Computed values

Compound & Space group & Method & Average volume per atom [Å³/atom] \\
\hline
CaPdGa$_{2}$Ge & #107 & r2SCAN+rVV10+SOC & 18.8 \\